| Compound | Symmetry | System | Theory | Remark | Result |
|---|---|---|---|---|---|
| CaTi2SnO6 | Amm2, orthorhombic | - | HSE06 | - | calculated E_g^dir 2.99 eV; calculated E_g^SOC 2.99 eV; mass per unit volume 4.51 g/cc; decomposition energy (negative if stable) 44 meV per atom |
| ZrMo7 | P4/mmm, tetragonal | - | PBEsol | - | G 106 GPa; elastic modulus 279 GPa |
| Sc3MgRu2 | P4/mmm, tetragonal | - | isotropic Eliashberg theory in r2SCAN | - | superconducting transition temperature from isotropic Eliashberg theory 0.0 K |
| TbCoSi3 | I4mm, tetragonal | - | r²SCAN | - | unscreened plasma frequency ω_p from the r²SCAN functional 4.08 eV; 300 K resistivity of 8-nm-wide square nanowires calculated with the r²SCAN functional 37.1 μΩ·cm; resistivity due to phonon scattering at 77 K, calculated with Ziman's formula 2.35 μΩ·cm; Drude momentum relaxation time at T = 300 K calculated with r²SCAN 13.3 fs; r2SCAN relative temperature coefficient of the electron-phonon resistivity, d(ln ρ)/dT, at 300 K 0.400 % per K; ρ_max/ρ_min over crystal directions in r2SCAN 1.36 |
| BaGdZn2Ge2 | P63/mmc | - | r²SCAN | - | mass per unit volume 6.59 g/cc; decomposition energy (negative if stable) 8 meV per atom; E_coh 3.45 eV atom⁻¹; density of states at the Fermi energy 0.24 per eV per atom |
| Sr3Au2 | R-3, rhombohedral | - | r²SCAN | - | v_F (rms) 3.50 10⁵ m/s; unscreened plasma frequency along a 2.03 eV; ħω_p,b 2.03 eV; c-axis plasma frequency 2.71 eV |
| Cs2Mg3Te4(001) | Ibam, orthorhombic | - | r2SCAN+rVV10 | - | E_surf 0.30 J/m^2 |
| Sc3AgS | Pnma, orthorhombic | - | r²SCAN | - | average volume per atom 20.5 Å³/atom |
| MgZn7O8 | P3m1 | - | strained cells' levels (r2SCAN, without spin-orbit coupling) | - | hole deformation potential Ξ_h 1.7 eV |
| La3CoZn(100) | C2/m, monoclinic | spin-restricted | r²SCAN | - | work function φ 2.64 eV |
| Bi8S3 | R-3m, rhombohedral | - | r2SCAN+D4 | - | G 17 GPa; elastic modulus 45 GPa |
| Mn2Ni5Ge | P4/mmm, tetragonal | - | r²SCAN | - | formation enthalpy -0.22 eV atom⁻¹ |
| Ca3Zn4Ge4 | Immm, orthorhombic | - | r2SCAN, from the optical spectrum | - | plasma frequency ω_p of the free electrons 2.42 eV |
| Ba2YAs3(021) | C2/m, monoclinic | - | r²SCAN | perhaps lowered by a distortion | E_surf 0.14 J/m^2 |
| Ni7SbAs2 | P63cm | - | r2SCAN+rVV10 | - | mass per unit volume 9.06 g/cc; decomposition energy (negative if stable) 60 meV per atom; E_coh 4.49 eV atom⁻¹; density of states at the Fermi energy 0.52 per eV per atom |
| YAl2 | Fd-3m, cubic | - | phonons alone in PBEsol, at 300 K | - | electron MFP at 300 K 6.2 nm |
| MgPd2Sb | Fm-3m, cubic | - | anisotropic Eliashberg theory in r2SCAN | - | Tc within anisotropic Migdal-Eliashberg theory at the r2SCAN level 2.9 K |
| RaGa2O4 | P63 | - | HSE06 | - | calculated E_g^dir 4.60 eV |
| VBO4 | P2_1, monoclinic | spin-restricted | r²SCAN | - | formation enthalpy -2.49 eV atom⁻¹ |
| SrPd3Bi2 | C2/m, monoclinic | - | r2SCAN+rVV10 | - | G 21 GPa; elastic modulus 59 GPa |
| Lu4AgHg3 | I4/mmm | - | r2SCAN+rVV10 | - | bulk modulus 86 GPa |
| Sc3CuSi2 | Pnma | (102) surface | r2SCAN+rVV10 | - | E_surf 1.71 J/m^2 |
| CaDy2S4 | I-42d, tetragonal | - | HSE06 | 4f moments left out | magnetic moment 0.00 μB/atom |
| CoPdSb2 | P-3m1, trigonal | - | r2SCAN+rVV10 | - | bulk modulus 125 GPa |